Computed values

When C4H2N3O4Rb [#14] is calculated with r2SCAN+rVV10, the average Rb Bader charge is 0.90 e, the average C Bader charge is 1.12 e, the average O Bader charge is -1.25 e, the average N Bader charge is -0.53 e and the average H Bader charge is 0.61 e.

We ran r2SCAN meta-GGA on Mg23SY6 [#225] and found that its average Y Bader charge is 1.34 e and its average S Bader charge is -1.85 e.

We ran r2SCAN meta-GGA on BIr2NiY [#123] and found that its average Y Bader charge is 1.78 e, its average Ni Bader charge is -0.01 e, its average Ir Bader charge is -0.83 e and its average B Bader charge is -0.12 e.

When MgO10P2V2 [#12] is calculated with r2SCAN+U, the average Mg Bader charge is 1.78 e, the average V Bader charge is 2.19 e, the average P Bader charge is 3.89 e and the average O Bader charge is -1.39 e.